DFT results

crystal; space group; case; functional; remark; result
cubic La2O3; Ia-3; interstitial N; HSE06; "a lower state may be missing; a further charge may be stable; this method missed its lab check"; "highest stable charge state 3 e; minimum stable charge q_min -3 e"
tetragonal zirconium(IV) silicate (ZrSiO4); I41/amd, no. 141; substitutional Ta on the Zr site; r2SCAN with HSE06 band edges; this method missed its lab check; "highest stable charge state 1 e; minimum stable charge q_min 0.00 e"
InAl3P4; P-43m; K on In's site, an ordered alloy; r2SCAN with HSE06 band edges; "a charge may not be stable; a further charge may be stable"; highest stable charge state 3 e
3R-indium(II) selenide; -; Pd interstitial; r2SCAN+rVV10 with HSE06 band edges; a lower state may be missing; "highest stable charge state 1 e; minimum stable charge q_min 0.00 e"
rhombohedral dibismuth tritelluride; -; substitutional Br on the Te site, on the 3a site with 6 Bi neighbours at a mean 3.27 Å; DD-RSH-CAM; this method missed its lab check; "highest stable charge state 1 e; minimum stable charge q_min 0.00 e"
zinc-blende ZnS; F-43m, no. 216; substitutional Fe on the Zn site; HSE06; this method missed its lab check; "highest stable charge state 1 e; minimum stable charge q_min -1 e"
rhombohedral BaTiO3; R3m; Cd on Ti's site; HSE06; a further charge may be stable; "highest stable charge state 0.00 e; minimum stable charge q_min -2 e"
orthorhombic silicon carbodiimide nitride (Si2CN4); Aea2, no. 41; substitutional Rh on the C site; DD-RSH-CAM; a further charge may be stable; highest stable charge state 1 e
luzonite Ga3AlAs4; P-43m; Mn on Ga's site, an ordered alloy; HSE06; this method missed its lab check; "highest stable charge state 0.00 e; minimum stable charge q_min -1 e"
GaAlSb2; P-4m2; C on Ga's site, an ordered alloy; DD-RSH-CAM; this method missed its lab check; "highest stable charge state 1 e; minimum stable charge q_min -1 e"
monoclinic BiSbTe3; P2/m, no. 10; substitutional Ga on the Sb site, an ordered alloy; HSE06; "a further charge may be stable; a charge may not be stable; this method missed its lab check"; highest stable charge state 0.00 e
α-molybdenum(IV) telluride; -; substitutional Be on the Mo site; DD-RSH-CAM; a charge may not be stable; "highest stable charge state 1 e; minimum stable charge q_min -2 e"
galena (PbS); Fm-3m; In on Pb's site; HSE06; "a charge may not be stable; a further charge may be stable; this method missed its lab check"; "highest stable charge state 1 e; minimum stable charge q_min -1 e"
tetragonal Al2SbAs; P-4m2, no. 115; substitutional Re on the Al site, an ordered alloy; r2SCAN+rVV10 with HSE06 band edges; a charge may not be stable; highest stable charge state 2 e
triclinic Ge4SeS3; P-1, no. 2; substitutional Zr on the Ge site, an ordered alloy, on the 2i site with 2 S + 1 Se neighbours at a mean 2.48 Å; DD-RSH-CAM; a further charge may be stable; "highest stable charge state 2 e; minimum stable charge q_min 0.00 e"
Mg3CdTe4; P-43m; Ru on Cd's site, an ordered alloy; DD-RSH-CAM; -; "highest stable charge state 1 e; minimum stable charge q_min -1 e"
yttrium aluminum garnet (Y3Al5O12); -; K interstitial; r2SCAN with HSE06 band edges; "a lower state may be missing; a further charge may be stable"; "highest stable charge state 1 e; minimum stable charge q_min 0.00 e"
MgZn3Se4; P-43m; interstitial Mo, an ordered alloy; r2SCAN with HSE06 band edges; a lower state may be missing; "highest stable charge state 3 e; minimum stable charge q_min 0.00 e"
cubic Ga3AlP4 (gallium aluminum phosphide); P-43m, no. 215; substitutional Pd on the Al site, an ordered alloy; r2SCAN with HSE06 band edges; a charge may not be stable; "highest stable charge state 2 e; minimum stable charge q_min -3 e"
Dy2O3; Ia-3; interstitial Co; DD-RSH-CAM; "a lower state may be missing; the carriers may be the host's own; a charge may not be stable; a further charge may be stable; this method missed its lab check"; highest stable charge state 5 e
gold ad-atom on a free-standing WSi2N4 sheet one layer thick; -; -; HSE06; -; "most positive stable charge state 0.00 e; most negative thermodynamically stable charge -1 e"
tetragonal InAlP2 (indium aluminum phosphide); P-4m2, no. 115; substitutional Sr on the In site; r2SCAN with HSE06 band edges; "a further charge may be stable; this method missed its lab check"; "highest stable charge state 0.00 e; minimum stable charge q_min -1 e"
indium mononitride (InN); -; substitutional Nb on the In site; r2SCAN with HSE06 band edges; "a further charge may be stable; this method missed its lab check"; "highest stable charge state 2 e; minimum stable charge q_min 0.00 e"
Ge4Se3S; P-1; Ga on Ge's site, an ordered alloy, on the 2i site with 1 S + 2 Se neighbours at a mean 2.53 Å; DD-RSH-CAM; this method missed its lab check; "highest stable charge state 1 e; minimum stable charge q_min -1 e"
trigonal yttrium oxide fluoride; -; substitutional As on the O site; DD-RSH-CAM; "the carriers may be the host's own; a charge may not be stable; this method missed its lab check"; highest stable charge state 7 e
zinc-blende cadmium monosulfide; F-43m, no. 216; substitutional Sr on the Cd site; DD-RSH-CAM; "a charge may not be stable; a further charge may be stable"; "highest stable charge state 2 e; minimum stable charge q_min 0.00 e"
Ga7AlAs8; F-43m; interstitial Mg, an ordered alloy; HSE06; "a further charge may be stable; a lower state may be missing; this method missed its lab check"; "highest stable charge state 2 e; minimum stable charge q_min 0.00 e"
rhombohedral Bi2Se3; R-3m; Li on Bi's site; HSE06; "a charge may not be stable; a further charge may be stable; this method missed its lab check"; "highest stable charge state 2 e; minimum stable charge q_min -2 e"
cubic InAl3As4 (indium aluminum arsenide); P-43m, no. 215; substitutional Ta on the In site, an ordered alloy; DD-RSH-CAM; -; highest stable charge state 2 e
zinc-blende CdTe; F-43m; interstitial Na; HSE06; "a lower state may be missing; this method missed its lab check"; "highest stable charge state 1 e; minimum stable charge q_min 0.00 e"
Nb_Se point defect in suspended monolayer 2H-MoSe2; -; -; dielectric-dependent range-separated hybrid r2SCAN; -; "most positive stable charge state 1 e; most negative thermodynamically stable charge -1 e"
Al8SbAs7; F-43m; interstitial Co, an ordered alloy; DD-RSH-CAM; "a lower state may be missing; a further charge may be stable; this method missed its lab check"; "highest stable charge state 1 e; minimum stable charge q_min 0.00 e"